First-principles data

crystal	symmetry	theory	formation energy per atom [eV atom⁻¹]
Ta2MoCN2	Ama2, no. 40	r2SCAN-L	-0.77
BaPt2Au3	Cmmm, no. 65	HSE06	-0.55